Calculated properties

With r2SCAN meta-GGA, we obtain for interstitial H in amorphous InGaZnO4 of low density (4.75 g/cm³) (charge -1, as a hydroxyl whose O is bonded to Zn at 2.02 Å, In at 2.09 Å, with the next O 1.92 Å from H) (remark: a learned potential made the glass; this method's wavenumbers just missed their lab check) an O-H stretching vibration wavenumber without anharmonic correction of 3410 cm^-1, an O–H bond length of 0.982 Å and a net Bader charge of H of 0.60 e. With r2SCAN meta-GGA, we obtain for hydrogen interstitial defect in amorphous In-Ga-Zn oxide of metal composition In:Ga:Zn = 3:2:1 (charge +1 (hydroxyl), O–Ga bond length 1.95 Å, O–In 2.20 and 2.35 Å, H to next O 1.9 Å) (remark: a learned potential made the glass; this method's wavenumbers just missed their lab check) an O-H stretching vibration wavenumber without anharmonic correction of 3292 cm^-1, an O–H bond length of 0.990 Å and a net Bader charge of H of 0.62 e. With r2SCAN meta-GGA, we obtain for hydrogen interstitial defect in amorphous In-Ga-Zn oxide of metal composition In:Ga:Zn = 2:1:1 (charge +1, hydroxyl O bonded to Ga at 1.87 and 1.94 Å, next O at 1.58 Å from H) (remark: a learned potential made the glass; this method's wavenumbers just missed their lab check) an O-H stretching vibration wavenumber without anharmonic correction of 2872 cm^-1, an O–H bond length of 1.007 Å and a net Bader charge of H of 0.63 e. With r2SCAN meta-GGA, we obtain for amorphous gallium zinc oxide (Ga:Zn = 1:1 in atomic ratio) with interstitial hydrogen (defect charge +1, hydroxyl bridging Ga and Zn via its O, with bonds of 1.85 and 1.97 Å respectively, H to next O 2.16 Å) (remark: a learned potential made the glass; this method's wavenumbers just missed their lab check) an O-H stretching vibration wavenumber without anharmonic correction of 3631 cm^-1, an O–H bond length of 0.971 Å and a net Bader charge of H of 0.62 e. With r2SCAN meta-GGA, we obtain for amorphous indium zinc oxide (In:Zn = 2:1 in atomic ratio) with interstitial hydrogen (charge +1 (hydroxyl), O–In bond lengths 2.23, 2.25 and 2.29 Å, H to next O 1.74 Å) (remark: a learned potential made the glass; this method's wavenumbers just missed their lab check) an O-H stretching vibration wavenumber without anharmonic correction of 3167 cm^-1, an O–H bond length of 0.993 Å and a net Bader charge of H of 0.61 e.